Calculated properties

wurtzite ZnO:In with 8.33% cation-site substitution and 4.17% of cation sites vacant for charge compensation, 0 GPa, Zn42In4O48 quasirandom supercell, single configuration | DFT-LDA (remark: not checked against measurements) | thickness-mode electromechanical coupling coefficient kt²: 19.1 %
m-zirconium(IV) oxide, Y on the Zr site complexed with Cl on the O site (Y_Zr–Cl_O), charge +1, spin 1/2, on the O site with 3 Zr at a mean 2.09 Å, about C1 symmetry, nucleus: Zr with 6 O at 2.02 to 2.30 Å and 1 Cl at 2.47 Å, 2.3 Å from the atom with the most spin | r2SCAN on HSE06 geometries (remark: this charge is never the stable one; the isotropic part lacks core polarization; in a test radical the isotropic part was over 25% off the all-electron value) | axial hyperfine parameter b of ⁹¹Zr (defined by A∥ = a + 2b): -0.43 MHz
(101) surface of α-cristobalite SiO2 with 4.9 fluorine atoms per square nanometer, etch step (*O)2SiF2 + CF3(g) → (*O)SiF2(CF3) + *O• (CF3• breaking the Si-O back bond, from the Si side; once the site has reacted with 1 HF), A_cell = 1.63 nm² | transition-state theory on RPBE//r2SCAN+rVV10 (remark: r2SCAN+rVV10 missed its lab check on barriers; a lower path may exist; semilocal DFT tends to lower or remove radicals' barriers) | base-10 logarithm of the reaction rate in s⁻¹ per unoccupied site, starting from the gaseous reactant at 1 Torr and 25 °C: -40.5 | base-10 logarithm of the reaction rate in s⁻¹ per unoccupied site, starting from the gaseous reactant at 1 Torr and 250 °C: -22.3 | base-10 logarithm of the reaction rate in s⁻¹ per unoccupied site, starting from the gaseous reactant at 1 Torr and 600 °C: -12.4
rearranged form of amorphous Si3N4 with F and NH, one impact of a neutral 50 eV Ar atom, incident at 75° from the normal, on a line that passes 1.95 Å from F 0.4 Å below the top and 1.99 Å from H 0.7 Å above the top, slab at 0 K, depths below the host's highest atom, negative above it | r2SCAN molecular dynamics (remark: one trajectory, not a mean; a learned potential made the glass) | ΔE_pot(t = 0.8 fs): -0.01 eV | ΔE_pot(t = 5 fs): 0.03 eV | ΔE_pot(t = 9.2 fs): 0.07 eV | ΔE_pot(t = 13.4 fs): 0.08 eV | ΔE_pot(t = 17.6 fs): 0.03 eV | ΔE_pot(t = 21.8 fs): 0.00 eV
Bi3SbTe6 (space group R-3m, No. 166), interstitial F (F_i), ordered alloy, under the most favorable growth conditions for the defect, Δμ_F = -3.34 eV relative to the elemental phase | r2SCAN+rVV10 with HSE06 band edges (remark: a lower state may be missing; not checked against measurements) | E_form at the VBM (q = +1): 1.16 eV | E_form at the VBM (q = -1): 1.25 eV | formation energy ΔE_f with the Fermi level at the center of the bandgap: 0.90 eV
cubic La2O3 (space group Ia-3), interstitial Pt, in the growth that favours it most, with chemical potentials relative to the elements of 0 eV for Pt | r2SCAN with HSE06 band edges (remark: a lower state may be missing; an unsure finite-size correction; not checked against measurements) | E_form at the VBM (q = +4): -4.48 eV
copper (space group Fm-3m, No. 225), Bi impurity on the (111) surface, unreconstructed vicinal (557) surface, A-type steps, terrace width 12.4 Å, one Bi per 7.6 Å of step length, relative to Bi substituting for a surface Cu atom at the terrace center | r2SCAN+rVV10 on rescaled PBEsol geometries (remark: not checked against measurements) | relative energy of the solute on a step-edge Cu lattice site: -0.49 eV | E_site (solute replacing top-layer Cu at the step foot): 0.57 eV | energy of the adatom site at the step, with the extra Cu atom at its bulk chemical potential: -0.40 eV | site energy as a terrace adatom (extra Cu atom referenced to the bulk): 0.35 eV
interstitial H near the interface of orthorhombic Hf0.5Zr0.5O2(100) on amorphous Al2O3, 0.1 Å into the amorphous Al2O3 from interface 1, bonded to 1 O at charge +1, bonded to 2 Al at charge -1 | HISS (remark: one site in one model; a metastable level in HSE06; the H stays a proton, with its electrons on the stack's own atoms; its depth differs with its charge; the same calculation in HSE06 missed its lab check) | CTL (0/-1) relative to the o-Hf0.5Zr0.5O2 VBM: 3.64 eV
reaction Ir(C2H4)2(acac)* → Ir(CH3C(O)CHC(CH2)O)(C2H4)2* + H* on Ir(100), acac: acetylacetonate | harmonic transition-state theory on optB88-vdW//rev-vdW-DF2 (remark: the same calculation in rev-vdW-DF2 missed its lab check on barriers; it probably has a faster way to split) | log10(k_f/s⁻¹) at 200 °C: 6.8 | log10(k_f/s⁻¹) at 300 °C: 7.9 | log10(k_f/s⁻¹) at 400 °C: 8.6 | common logarithm of the reaction probability per molecule striking the surface from the gas at 300 °C: 0.0
3C-SiC (F-43m) with Mg on 3.12% of the C sites (1.5×10²¹ cm⁻³), periodic array of neutral dopants, at the undoped r2SCAN lattice, site symmetry 3m, no spin-orbit coupling | HSE06 on r2SCAN geometries (remark: not checked against measurements) | calculated band gap of the pristine host: 2.223 eV
zinc-blende gallium monoarsenide, Se on the As site complexed with N on the As site (Se_As–N_As), charge 0, spin 1/2, about Cs symmetry, nucleus: N with 4 Ga at 2.04 to 2.07 Å, part of the defect, 2.04 Å from the atom with the most spin | r2SCAN on HSE06 geometries (remark: this charge is never the stable one; the cell is far too small for this state; in a test radical the isotropic part was over 25% off the all-electron value) | a_iso(¹⁴N): 136 MHz | ¹⁴N dipolar HFCC A_dip (A∥ = A_iso + 2A_dip): 0.43 MHz
Al(CH3CH(CH2)CH3) adsorbed on Al/Cu-terminated η2-CuAl(001) (axes b < c < a) | optB88-vdW//rev-vdW-DF2 (remark: the same calculation in rev-vdW-DF2 missed its lab check) | formation energy relative to Al(s), CH4(g) and H2(g): 1.88 eV
WH2Cl4 + SiH4 → WH3Cl3 + SiH3Cl (gas-phase ligand exchange) | transition-state theory with Eckart tunneling on ωB97M-V//ωB97X-D3(BJ) (remark: not checked against measurements; a lower saddle may exist) | log₁₀ of the second-order rate constant (cm³ molecule⁻¹ s⁻¹) in the infinite-pressure limit at 100 °C: -18.1 | log₁₀ of the second-order rate constant (cm³ molecule⁻¹ s⁻¹) in the infinite-pressure limit at 200 °C: -17.2 | log₁₀ of the second-order rate constant (cm³ molecule⁻¹ s⁻¹) in the infinite-pressure limit at 300 °C: -16.6 | log₁₀ of the second-order rate constant (cm³ molecule⁻¹ s⁻¹) in the infinite-pressure limit at 400 °C: -16.2
reaction Zr(CH3)* + H* → Zr* + CH4* on Si-terminated ZrSi2(021) (axes c < a < b) | optB88-vdW//rev-vdW-DF2 (remark: the same calculation in rev-vdW-DF2 missed its lab check; only an estimate, as no saddle converged) | activation energy relative to the separately adsorbed reactants: 1.00 eV
cassiterite (tin(IV) oxide), In on the Sn site complexed with F on the O site (In_Sn–F_O), charge +1, spin 1/2, about Cs symmetry, nucleus: Sn with 6 O at 2.01 to 2.18 Å, 2.18 Å from the atom with the most spin | HSE06 hybrid DFT (remark: the isotropic part lacks core polarization) | smallest-magnitude ¹¹⁹Sn A-tensor principal component: 97.9 MHz | intermediate-magnitude principal component of the tin-119 hyperfine interaction: 104 MHz | principal ¹¹⁹Sn hyperfine coupling constant of largest magnitude: 118 MHz
fluorine-passivated α-Al2O3(0001) with 10.2 fluorine atoms per nm², ligand transfer F* + AlCl(CH3)2 → CH3* + AlFCl(CH3), which hands CH3 to a top Al atom (originally bonded to 2 O and 2 F; already with 2 CH3 in place of as many F), 1.37 nm² slab cell | transition-state theory on rev-vdW-DF2//r2SCAN+rVV10 (remark: r2SCAN+rVV10 missed its lab check on barriers; a lower path may exist; the barrier may be largely the molecule's release from another site; the products lie above the transition state; the starting surface has a lower form) | lg(k/s⁻¹) at 150 °C, reactant already adsorbed: -21.0 | lg(k/s⁻¹) at 250 °C, reactant already adsorbed: -14.7 | lg(k/s⁻¹) at 350 °C, reactant already adsorbed: -10.5
isolated Ta adatom at the A-type step (square microfacet) of Pd(111) | DFT (PBEsol) (remark: the same calculation in r2SCAN+rVV10 missed its lab check on metal adatoms; the adatom is metastable, as it's lower once it enters or rearranges the surface) | E_ads(step foot) relative to the gas-phase atom (negative = exothermic): -9.820 eV
a-In–Ga–Zn–O with cation ratio In:Ga:Zn = 2:1:3, Zn atom (neighbours O at 1.98, 2.00, 2.08 and 2.14 Å; H at 1.87 Å; nearest metal In at 2.92 Å; 1.86 Å from the defect) at interstitial H (charge -1; as H on metal; nearest metals Zn at 1.9 Å, In at 1.9 Å, Zn at 2.1 Å, Zn at 2.2 Å and In at 3.4 Å) | HSE06 on r2SCAN geometries (remark: such values missed their lab check; a learned potential made the glass; usually not the lowest form at this charge; includes a lasting rearrangement of the glass) | C_Q(⁶⁷Zn): -16.3 MHz | electric field gradient asymmetry parameter: 0.53
amorphous oxide of In and Ga in the atomic ratio 1:1, O atom (bonded to 2 In and 1 Ga; 2.93 Å from the defect) at an O vacancy (charge 0; the missing O was bonded to 1 In and 2 Ga; nearest metals In at 1.3 Å, Ga at 1.6 Å, In at 3.5 Å, Ga at 3.5 Å and Ga at 3.5 Å) | r2SCAN meta-GGA (remark: such values missed their lab check; a learned potential made the glass; includes a lasting rearrangement of the glass) | ¹⁷O quadrupolar coupling constant C_Q: 5.03 MHz | electric field gradient asymmetry parameter: 0.44
CoSi2 (space group Fm-3m), randomly placed Sn atoms on Si sites, 12.1 per 100 lattice sites, or 18% of the Si sites | DFT (PBEsol) | shortest Sn–Sn distance: 2.77 angstrom | shortest Sn–Co distance: 2.38 angstrom | shortest Sn–Si distance: 2.66 angstrom | shortest Co–Co distance: 2.83 angstrom | shortest Co–Si distance: 2.16 angstrom | shortest Si–Si distance: 2.46 angstrom
Ru(10-10) bearing 4.4 terrace F per nm², etch step *RuF2 + *F → RuF3(g) (the Ru is an adatom, and takes F from the terrace), 0.92 nm² slab cell | r2SCAN+rVV10 (remark: its electronic state is in doubt; r2SCAN+rVV10's magnetism here may be an artefact) | QTAIM charge of the reacting F atom in the transition state: -0.64 e
interstitial In near the interface of amorphous HfO2 on amorphous In3GaZn2O8, 5.3 Å into the amorphous HfO2 from interface 1, bonded to 6 O at charge +3, bonded to 1 Hf + 4 O at charge +1 | TASK (remark: one site in one model; includes a wider rearrangement of the stack; the defect moves or rebonds away from this site; not converged with the cell's size; its depth differs with its charge; the same calculation in HSE06 missed its lab check) | trap energy E_T − E_V for the +3/+1 transition, with respect to the a-In3GaZn2O8 valence band: 1.74 eV
a-In–Ga–Zn–O with cation ratio In:Ga:Zn = 1:4:1, O atom (bonded to 1 In and 2 Ga; 3.43 Å from the defect) at an O vacancy with one H 2.6 Å away (charge -1; as H on metal; the missing O was bonded to 1 In and 2 Ga; the metals nearest to the vacant site are Ga at 1.4 Å, In at 1.9 Å, Ga at 2.1 Å, Zn at 3.1 Å and Ga at 3.4 Å) | r2SCAN meta-GGA (remark: such values missed their lab check; a learned potential made the glass; metals trap two of the electrons, and in HSE06 such forms are almost never as stable as charge +1) | ¹⁷O quadrupolar coupling constant C_Q: 5.28 MHz | electric field gradient asymmetry parameter: 0.59
hexagonal gallium mononitride, Cd on the Ga site complexed with Cd on the Ga site (Cd_Ga–Cd_Ga), total magnetic moment 1 μB for q = -1 and 0 μB for q = -2 | r2SCAN + one-dimensional multiphonon theory with HSE06 coupling (remark: the pair isn't bound at some charges; other routes probably dominate; such values missed their lab check badly, and real capture can be far faster) | hole capture cross section by direct multiphonon emission at 300 K for the defect in charge state -2: 5.4e-17 cm²
O vacancy close to the o-Hf0.5Zr0.5O2(100)/a-SiO2 heterointerface, 1.8 Å into the amorphous SiO2 from interface 1, total charge 0, reaction: Si-Si + HF → Si-F + H-Si | RPBE (remark: one path at one site in one model; an end point may not be fully relaxed; may include a change elsewhere in the stack; not checked against measurements) | energy of the initial state with respect to the neutral site plus free HF: 0.12 eV | transition-state energy relative to the isolated neutral site and gas-phase HF: 1.85 eV
amorphous oxide of In and Ga in the atomic ratio 1:5, O atom (neighbours Ga at 1.87 Å (which has 4 O), Ga at 1.88 Å (4 O), Ga at 1.90 Å (4 O)), defect-free cell from quench 3, reconstructed into a lower-energy geometry, 1 eV spectral smearing, energy scale anchored to the experimental peak of ZnO | r2SCAN with half a core hole (remark: such values missed their lab check; a learned potential made the glass) | O K-edge onset energy (σ = 0.25 Mb): 533.15 eV | E_centroid (O K-edge XAS, 528–548 eV): 539.17 eV | location of the 1st of 2 maxima in the O K-edge absorption cross-section: 536.2 eV | energy of the 2nd of 2 maxima in the oxygen K-edge X-ray absorption spectrum: 538.3 eV
gaseous PCl2(hmds), name: (bis(trimethylsilyl)amino)dichlorophosphine | ωB97M-V//ωB97X-D3(BJ) | P 3p AO contribution to the excess-electron MO (optimized anion): 74 % | Cl 3p AO contribution to the excess-electron MO (optimized anion): 14 % | N 2p AO contribution to the excess-electron MO (optimized anion): 6 % | r_rms (added-electron orbital, anion at its optimized geometry): 1.8 angstrom
(111) face of bare aluminum, ordered monolayer of the sulfonic acid C10H5F17O3S (R-SO3H → RSO3* + ½ H2, R = 1H,1H,2H,2H-perfluorodecyl), molecular coverage 2.42 nm⁻², 1 per periodic cell | BEEF-vdW on rev-vdW-DF2 geometries (remark: not checked against measurements; a thicker slab binds a little more weakly) | reaction energy per molecule relative to the uncoated surface and gas-phase molecules (negative = favorable): -2.62 eV
interstitial C near the interface of amorphous Al2O3 on amorphous InGaZn4O7, 5.5 Å into the amorphous Al2O3 from interface 2, bonded to 1 Al + 2 O at charge +2 | r2SCAN meta-GGA (remark: one site in one model; shallow levels aren't counted) | stable charge state q for any E_F in the a-InGaZn4O7 gap: 2 e
wurtzite ZnO doped with 25% Be on the cation sites, (0001) film with ε_xx = ε_yy = +3% in the film plane, one Zn36Be12O48 SQS supercell, all dipoles reversed together via the layered hexagonal structure | r2SCAN+rVV10 | average displacement of the anions with respect to the cations: 1.029 angstrom | effective charge of an anion over its travel: -2.07 e
hydrogen interstitial defect in amorphous In-Ga-Sn oxide of metal composition In:Ga:Sn = 4:1:1, E_F at the CBM, referenced to ½H2 | HSE06 hybrid DFT (remark: a learned potential made the glass; the activation energy is too high, to judge by measurements on In-Ga-Zn oxides) | standard deviation over samples of the lowest formation energy plus long-range migration barrier, charge +1: 0.07 eV
SiCl4 adsorbed on Si-terminated PtSi(011) (axes b < a < c) precovered with 17.7 Pt per nm², 1.58 nm² cell | RPBE//rev-vdW-DF2 (remark: the same calculation in rev-vdW-DF2 missed its lab check on clean surfaces; it binds differently on the clean surface) | ΔE_ads relative to the clean surface (positive = weaker adsorption): 0.12 eV